crystal, space group, case, lab value, functional, remark, energy of formation [eV per atom]
ordered MnSe0.5Te0.5, "P-6m2, #187", -, -, DFT-PBEsol, doubtful, -0.2
CaCu5-type LaCu5, -, -, "formation enthalpy -75.7 kJ/mol, or -0.131 eV/atom (298 K)", DFT-PBEsol, -, -0.1
VMnAlC, P3m1, P3m1 order with 17% unlike pairs, -, DFT-PBE, -, -0.4
B2 CoSi, -, -, CoSi (P213): formation enthalpy -100.4 kJ/mol (298 K), DFT-PBEsol, -, -0.5
Bi2Se3, R-3m, -, "formation enthalpy -33.9 kcal/mol (298 K, vapour pressure)", WC, doubtful: it includes the strain energy of another functional's geometry, 0.0
anatase-type ZrO2, -, -, "ZrO2 (baddeleyite, P21/c): formation enthalpy -1100.6 kJ/mol", DFT-PBEsol, -, -3.5
Y3InN4, R-3m, -, -, DFT-PBEsol, doubtful: it includes the strain energy of another functional's geometry, -1.4
SnMoS4, -, two-dimensional structure, -, MACE-MPA-0 (machine-learned potential), -, -0.3
ordered Sn0.125Ge0.875O, "Cm, #8", -, -, r2SCAN+rVV10, -, -1.2
WSbO5, "Pnma, #62", -, -, DFT-PBE, doubtful: it includes the strain energy of another functional's geometry, -1.5
In8SeSTe6, "Cmm2, #35", -, -, DFT (r2SCAN), doubtful: it includes the strain energy of another functional's geometry, -0.4
SnGe5, "P21, #4", -, -, DFT (LDA), -, 0.1
TaTiSi4, "F222, #22", -, -, PET-OMat-S (machine-learned potential), -, -0.5
AgAuSn, I4/mmm, -, -, MACE-MPA-0 (machine-learned potential), -, -0.1
LuScO3, I4/mcm, -, -, DFT-PBE, -, -3.2
YNiGe3, "Cmmm, #65", -, -, DFT-PBE, doubtful: it includes the strain energy of another functional's geometry, -0.6
Ag6SnBi, "Pmm2, #25", -, -, DFT-PBEsol, doubtful: it includes the strain energy of another functional's geometry, 0.0
Ga3As2Sb, "I-4m2, #119", -, -, DFT (r2SCAN), doubtful: it includes the strain energy of another functional's geometry, -0.3
KNbS3, "R3m, #160", -, -, MS2, -, -1.1
Pb2BiTaO6, "Pmm2, #25", -, -, DFT-PBE, doubtful: it includes the strain energy of another functional's geometry, -1.7
Sn5ZnO6, "Cm, #8", -, -, MACE-MPA-0 (machine-learned potential), -, -1.4
Mo2S2SeTe, "P3m1, #156", -, -, DFT (LDA), doubtful: it includes the strain energy of another functional's geometry, -0.7
NaLiY2S4, "P-1, #2", P-1 order, -, MACE-MPA-0+D3(BJ) (machine-learned potential), -, -2.0
GeMo3C3Sn, "P3m1, #156", -, -, DFT (r2SCAN), doubtful: it includes the strain energy of another functional's geometry, 0.4